r2SCAN+rVV10 gives polar orthorhombic (Pca21) ZrO2 with Ca on 6.25% of the cation sites and compensating vacancies on 3.12% of the O sites (clamped to the polar phase's (001) plane at -2% biaxial strain, in its own lowest orientation, one quasi-random Zr30Ca2O62 cell) an effective number of nearest neighbors of Ca of 6.8, an average bond length lav of Ca of 2.355 Å, an effective number of nearest neighbors of Zr of 6.6, an average bond length lav of Zr of 2.132 Å, an effective number of nearest neighbors of O of 3.4 and an average bond length lav of O of 2.139 Å.